Simulation summary

| Crystal | System | Method | Remark | Core-level Y 3d5/2 binding-energy shift (relative to the substrate's own line) [eV] |
|---|---|---|---|---|
| hydroxylated bixbyite Y2O3(111) surface with 3.1 bridging OH groups per nm² | surface Y atom (bonded to 5 O, and to O of the adsorbate; 1.5 Å below the adsorbate-free surface's top heavy atom; one of 3 alike) beside the adsorbed product of the step OH* + MeSO3H → O3SMe* + H2O, θ = 0.52 nm⁻² | PBEsol ΔSCF on r²SCAN+rVV10 geometries | its lab check passed, but had no case like this; the product may have lower forms; less sure for a transition metal in a compound | 0.20 |